Calculated properties

## transition state of the gas-phase ligand exchange Ru(C2H5)Cp(CO)2 + AlH3 → RuHCp(CO)2 + AlH2(C2H5), S = 0 pathway
ωB97X-D3(BJ) results
Ru-C distance (breaking bond): 2.83 Å
Ru-C Mayer bond order (breaking bond): 0.23
Al-H distance (breaking bond): 1.64 Å
Al-H Mayer bond order (breaking bond): 0.65
Ru-H distance (forming bond): 2.35 Å
Ru-H Mayer bond order (forming bond): 0.22

## transition state of the gas-phase reaction RuCp2 + Si(NH2)4 → Ru(NH2)Cp + Si(NH2)3(cyclo[CHCHCHCHCH]), singlet path, step 2 of 2; second reactant: a molecular model of an amino group; surface modeled: silicon nitride
ωB97X-D3(BJ) results
remark: another of the model's groups binds in the highest saddle, which may lie too low
Ru-C distance (bond that the reaction breaks): 2.49 Å
Ru-C Mayer bond order (bond that the reaction breaks): 0.19
Si-N distance (bond that the reaction breaks): 2.81 Å
Si-N Mayer bond order (bond that the reaction breaks): 0.11
Ru-N distance (bond that the reaction forms): 2.10 Å
Ru-N Mayer bond order (bond that the reaction forms): 0.67

## transition state of the gas-phase protolysis RuCp2 + N2H4 → Ru(NH2NH)Cp + CpH, S = 0 pathway
ωB97X-D3(BJ) results
Ru-C distance (breaking bond): 2.34 Å
Ru-C Mayer bond order (breaking bond): 0.93
H-N distance (breaking bond): 1.31 Å
H-N Mayer bond order (breaking bond): 0.36
Ru-N distance (forming bond): 2.06 Å
Ru-N Mayer bond order (forming bond): 0.94

## intermediate of the gas-phase ligand exchange RuCp2 + Al(CH3)3 → Ru(CH3)Cp + Al(CH3)2Cp, singlet, both breaking and forming bonds present
ωB97X-D3(BJ) results
Ru-C distance (bond that the reaction breaks): 2.31 Å
Ru-C Mayer bond order (bond that the reaction breaks): 0.93
Al-C distance (bond that the reaction breaks): 2.10 Å
Al-C Mayer bond order (bond that the reaction breaks): 0.61
Ru-C distance (bond that the reaction forms): 2.23 Å
Ru-C Mayer bond order (bond that the reaction forms): 0.53

## the gas-phase reaction RuCp2 + SiF(OSiH3)3 → RuCpF + Si(OSiH3)3(cyclo[CHCHCHCHCH]), second reactant: a molecular model of a fluoride; surface modeled: silica
ωB97X-D3(BJ) results
Ru-C distance (reacting bond in the first reactant): 2.17 Å
Ru-C Mayer bond order (reacting bond in the first reactant): 2.44
Hirshfeld charge on the Ru in the first reactant: 0.30 e
Si-F distance (reacting bond in the second reactant): 1.58 Å
Si-F Mayer bond order (reacting bond in the second reactant): 1.22
Hirshfeld charge on the Si at the reaction site in the second reactant: 0.63 e

## the gas-phase protolysis Ru(CH3)Cp(CO)2 + HCl → RuCpCl(CO)2 + CH4
ωB97X-D3(BJ) results
Ru-C distance (reacting bond in the first reactant): 2.12 Å
Ru-C Mayer bond order (reacting bond in the first reactant): 0.94
Hirshfeld charge on the Ru in the first reactant: 0.33 e
H-Cl distance (reacting bond in the second reactant): 1.28 Å
H-Cl Mayer bond order (reacting bond in the second reactant): 0.99

## gas-phase reaction RuCp2 + Si(CH3)(OSiH3)3 → Ru(CH3)Cp + Si(OSiH3)3(cyclo[CHCHCHCHCH]), second reactant: a molecular model of a methyl; surface modeled: a low-k organosilicate
ωB97X-D3(BJ) results
Ru-C distance (new bond in the first product): 2.05 Å
Ru-C Mayer bond order (new bond in the first product): 0.94
Hirshfeld charge on the Ru in the first product: 0.37 e
Si-C distance (new bond in the second product): 1.87 Å
Si-C Mayer bond order (new bond in the second product): 0.98
Hirshfeld charge on the Si at the reaction site in the second product: 0.56 e

## transition state of the gas-phase protolysis Ru(C2H5)Cp(CO)2 + N2H4 → Ru(NH2NH)Cp(CO)2 + C2H6, S = 0 pathway
ωB97X-D3(BJ) results
Ru-C distance (breaking bond): 2.34 Å
Ru-C Mayer bond order (breaking bond): 0.47
H-N distance (breaking bond): 1.25 Å
H-N Mayer bond order (breaking bond): 0.40
Ru-N distance (forming bond): 2.13 Å
Ru-N Mayer bond order (forming bond): 0.76

## product complex of the gas-phase protolysis Ru(EtCp)2 + N2H4 → Ru(NH2NH)(EtCp) + EtCpH, singlet; EtCpH: 1-ethylcyclopentadiene
ωB97X-D3(BJ) results
Ru-C distance (bond that the reaction breaks): 2.13 Å
Ru-C Mayer bond order (bond that the reaction breaks): 1.41
H-N distance (bond that the reaction breaks): 2.46 Å
H-N Mayer bond order (bond that the reaction breaks): 0.00
Ru-N distance (bond that the reaction forms): 2.05 Å
Ru-N Mayer bond order (bond that the reaction forms): 1.24

## gas-phase protolysis Ru(EtCp)2 + N2H4 → Ru(NH2NH)(EtCp) + EtCpH, EtCpH: 1-ethylcyclopentadiene
ωB97X-D3(BJ) results
Ru-C distance (reacting bond in the first reactant): 2.16 Å
Ru-C Mayer bond order (reacting bond in the first reactant): 2.42
Hirshfeld charge on the Ru in the first reactant: 0.30 e
H-N distance (reacting bond in the second reactant): 1.02 Å
H-N Mayer bond order (reacting bond in the second reactant): 0.99

## transition state of the gas-phase reaction Ru(EtCp)(dmpd) + C6H5OH → Ru(OC6H5)(dmpd) + EtCpH, singlet path; second reactant: a molecular model of a phenolic hydroxyl; surface modeled: an oxidised carbon mask, or a resist; EtCpH: 1-ethylcyclopentadiene, dmpd: 2,4-dimethylpentadienyl
ωB97X-D3(BJ) results
Ru-C distance (breaking bond): 2.30 Å
Ru-C Mayer bond order (breaking bond): 1.01
H-O distance (breaking bond): 1.30 Å
H-O Mayer bond order (breaking bond): 0.33
Ru-O distance (forming bond): 2.16 Å
Ru-O Mayer bond order (forming bond): 0.33

## reactant complex of the gas-phase reaction Ru(cyclo[CHCHCHCHN])(EtCp) + Si(OH)4 → Ru(cyclo[CHCHCHCHN])(OSi(OH)3) + EtCpH, singlet; second reactant: a molecular model of a silanol, in a model with no Si-H; surface modeled: silica; EtCpH: 1-ethylcyclopentadiene
ωB97X-D3(BJ) results
Ru-C distance (bond that the reaction breaks): 2.15 Å
Ru-C Mayer bond order (bond that the reaction breaks): 2.57
H-O distance (bond that the reaction breaks): 0.97 Å
H-O Mayer bond order (bond that the reaction breaks): 0.90
Ru-O distance (bond that the reaction forms): 3.66 Å
Ru-O Mayer bond order (bond that the reaction forms): 0.00